Simulation summary

- wurtzite aluminum phosphide, (10-10) facet, 6.7 Å slab: PBE+D3(BJ) E_vac − E_CBM 3.82 eV
- θ-alumina, (100) facet, 17.2 Å slab: DFT (PBEsol) E_vac − E_CBM 2.60 eV; vs measured: Al2O3 (phase not stated): electron affinity 1.35 eV
- copper(I) sulfide (Cu2S), slab cut parallel to the (001) plane, with a thickness of about 8 Å: DFT (PBEsol) E_vac − E_CBM 3.73 eV
- ordered Bi2Te1.5S1.5, atomically thin sheet: DFT (PBE) E_vac − E_CBM 5.07 eV